Calculated properties

vanadium(IV) oxide (VO2) [#61]
functional: DFT-r2SCAN
magnitude of the spin polarization at the Fermi level: 100 %
FM stabilisation energy against the most favourable competing order: 25.8 meV per magnetic atom

O4RuSr [#141]
functional: DFT-r2SCAN
shear modulus: 18 GPa
modulus of elasticity in tension: 50 GPa

Cu4LiSb [#216]
functional: DFT-PBEsol
mean atomic volume: 13.7 Å3/atom

Ge12KNa3P12 [#83]
functional: r2SCAN+rVV10
density: 3.58 g/cm^3
energy of cohesion: 3.58 eV per atom